First-principles data

Compound  Space group  Functional  Remark  Result  measured
trigonal BaBi2O6  P-31m  hybrid DFT (HSE06)  -  calculated minimum direct energy gap 2.85 eV  optical gap = 2.6 eV (diffuse reflectance)
monoclinic Cu2CdGeTe2S2  C2  B3LYP  -  calculated minimum direct energy gap 1.17 eV; calculated band gap with SOC 1.07 eV; theoretical density 5.13 g/cm3; decomposition energy (negative if stable) 32 meV atom⁻¹  -
orthorhombic SrGa2Se4  Cccm  hybrid DFT (HSE06)  -  calculated minimum direct energy gap 2.88 eV  -
orthorhombic NaLiTe  Pnma  PBE0  -  calculated minimum direct energy gap 3.84 eV; theoretical density 3.58 g/cm3; decomposition energy (negative if stable) -15 meV atom⁻¹  -
Ba2Si3O8  P21/c  hybrid DFT (HSE06)  -  calculated minimum direct energy gap 6.35 eV; calculated band gap with SOC 6.35 eV  -
CaLu2Te4  P2/m  hybrid DFT (HSE06)  -  calculated minimum direct energy gap 1.22 eV  -
rhombohedral ZnAl4As4S  R3m  hybrid DFT (HSE06)  -  calculated minimum direct energy gap 2.30 eV; calculated band gap with SOC 2.02 eV  -
cubic Sc3Ga5O12  Ia-3d  HSE06+D3  -  calculated minimum direct energy gap 5.58 eV; calculated band gap with SOC 5.58 eV; theoretical density 5.38 g/cm3; decomposition energy (negative if stable) 54 meV atom⁻¹  -
AgP3S6  P2/c  hybrid DFT (HSE06)  -  calculated minimum direct energy gap 2.73 eV  -
rhombohedral KNdO2  R-3m  r²SCANh  4f levels left out  calculated minimum direct energy gap 4.99 eV  -
Na2TiGeO5  P4/nmm  hybrid DFT (HSE06)  -  calculated minimum direct energy gap 5.51 eV; calculated band gap with SOC 5.33 eV  -
IrTaO4  I41md  hybrid DFT (HSE06)  -  calculated minimum direct energy gap 2.51 eV; calculated band gap with SOC 2.35 eV; theoretical density 10.73 g/cm3; decomposition energy (negative if stable) 42 meV atom⁻¹  -